When monoclinic IrInO<sub>4</sub> (space group P2<sub>1</sub>/c) is calculated with HSE06, the calculated minimum direct band gap is 1.34 eV.

When monoclinic ReThKN<sub>4</sub> (space group P2<sub>1</sub>/m) is calculated with HSE06, the calculated minimum direct band gap is 3.55 eV, the calculated SOC-corrected band gap is 3.45 eV and the calculated direct gap E<sub>g</sub>,dir with spin-orbit coupling included is 3.56 eV.

When monoclinic CaGeSiO<sub>5</sub> (space group C2/c) is calculated with HSE06, the calculated minimum direct band gap is 5.87 eV and the calculated SOC-corrected band gap is 5.73 eV.

When monoclinic TiO<sub>5</sub>Se (space group C2/c) is calculated with HSE06, the calculated minimum direct band gap is 4.39 eV and the calculated SOC-corrected band gap is 4.37 eV.

We ran r2SCAN+rVV10 on CaIn2I2Br2 (space group C2/m) and found that its calculated minimum direct band gap is 3.09 eV and its calculated SOC-corrected band gap is 2.78 eV.

When monoclinic CdN<sub>2</sub>H<sub>6</sub>Br<sub>2</sub> (space group C2/m) is calculated with HSE06, the calculated minimum direct band gap is 4.60 eV and the calculated SOC-corrected band gap is 4.53 eV.

When monoclinic PuScTl<sub>2</sub>S<sub>4</sub> (space group P2/m) is calculated with HSE06, the calculated minimum direct band gap is 1.73 eV.

We ran HSE06 on fluorite NpO<sub>2</sub> and found that its calculated minimum direct band gap is 3.00 eV.

When potassium red bronze (Mo<sub>3</sub>KO<sub>9</sub>) is calculated with HSE06, the calculated minimum direct band gap is 1.12 eV.

We ran HSE06 on CmSiS3 (space group P21/c) and found that its calculated minimum direct band gap is 3.23 eV and its calculated SOC-corrected band gap is 2.81 eV.

We ran HSE06 on rhombohedral SrBaSbI (space group R3m) and found that its calculated minimum direct band gap is 1.93 eV, its calculated SOC-corrected band gap is 1.61 eV and its calculated direct gap E<sub>g</sub>,dir with spin-orbit coupling included is 1.88 eV.

When triclinic C<sub>4</sub>H<sub>14</sub>N<sub>2</sub>O<sub>16</sub>Se<sub>6</sub>Zn<sub>2</sub> (space group P-1) is calculated with HSE06, the calculated minimum direct band gap is 5.21 eV and the calculated SOC-corrected band gap is 5.21 eV.

When cubic V<sub>2</sub>CrO<sub>7</sub> (space group Pa-3) is calculated with HSE06, the calculated minimum direct band gap is 2.01 eV.

When CuSO4·H2O (space group P-1) is calculated with HSE06, the calculated minimum direct band gap is 4.27 eV.

When orthorhombic NH<sub>4</sub>ScF<sub>4</sub> (space group Pnma) is calculated with HSE06, the calculated minimum direct band gap is 8.79 eV and the calculated SOC-corrected band gap is 8.79 eV.

When triclinic TcCuO<sub>4</sub>Br (space group P-1) is calculated with HSE06, the calculated minimum direct band gap is 2.02 eV.

We ran r2SCAN+rVV10 on monoclinic C<sub>6</sub>H<sub>14</sub>N<sub>8</sub>O<sub>2</sub> (space group C2/c) and found that its calculated minimum direct band gap is 5.44 eV.

When C4H4BaO6 (space group P21/c) is calculated with HSE06, the calculated minimum direct band gap is 6.39 eV and the calculated SOC-corrected band gap is 6.36 eV.

When KBS3 (space group P21/c) is calculated with r²SCAN, the calculated minimum direct band gap is 2.73 eV.

When Ag3Hg2In3Te8 (space group P-4) is calculated with HSE06, the calculated minimum direct band gap is 0.69 eV, the calculated SOC-corrected band gap is 0.44 eV and the calculated direct gap E<sub>g</sub>,dir with spin-orbit coupling included is 0.44 eV.

We ran HSE06 on Tm2GeAt2 (space group P-3m1) (remark: 4f levels left out) and found that its calculated minimum direct band gap is 1.09 eV.

When monoclinic MnCs<sub>2</sub>O<sub>4</sub> (space group Cc) is calculated with HSE06, the calculated minimum direct band gap is 2.11 eV.

We ran GW (G0W0 from r2SCAN) on orthorhombic Bi<sub>2</sub>ZnBa<sub>2</sub> (space group Ibam) and found that its calculated minimum direct band gap is 0.97 eV, its QP renormalization factor Z<sub>VBM</sub> is 0.76 and its quasiparticle residue at the bottom of the conduction band is 0.76.

When rhombohedral Mo<sub>7</sub>La<sub>7</sub>O<sub>30</sub> (space group R-3) is calculated with HSE06, the calculated minimum direct band gap is 1.14 eV.

When tetragonal PuGdO<sub>4</sub> (space group I4<sub>1</sub>/amd) is calculated with HSE06, the calculated minimum direct band gap is 1.55 eV.

We ran HSE06 on Ba3ZnMo2O9 (space group C2) and found that its calculated minimum direct band gap is 1.29 eV.

When Ti2PdPtSn2 (space group Pm) is calculated with HSE06, the calculated minimum direct band gap is 0.98 eV, the calculated SOC-corrected band gap is 0.88 eV and the calculated direct gap E<sub>g</sub>,dir with spin-orbit coupling included is 0.95 eV.

When triclinic AgSr<sub>2</sub>BaCl<sub>8</sub> (space group P-1) is calculated with r2SCAN+rVV10, the calculated minimum direct band gap is 0.70 eV.

When CdThTeO6 (space group P-31c) is calculated with HSE06, the calculated minimum direct band gap is 4.70 eV, the calculated SOC-corrected band gap is 4.56 eV and the calculated direct gap E<sub>g</sub>,dir with spin-orbit coupling included is 4.62 eV.

When trigonal CrAgCaF<sub>6</sub> (space group P-31c) is calculated with HSE06, the calculated minimum direct band gap is 5.07 eV.

When monoclinic WMg<sub>3</sub>O<sub>6</sub> (space group P2<sub>1</sub>/c) is calculated with GW (G0W0 from r2SCAN), the calculated minimum direct band gap is 5.35 eV, the QP renormalization factor Z<sub>VBM</sub> is 0.76, the quasiparticle residue at the bottom of the conduction band is 0.80, the calculated SOC-corrected band gap is 5.28 eV and the calculated direct gap E<sub>g</sub>,dir with spin-orbit coupling included is 5.28 eV.

We ran HSE06 on monoclinic GdRb<sub>3</sub>Br<sub>6</sub> (space group C2) and found that its calculated minimum direct band gap is 5.62 eV.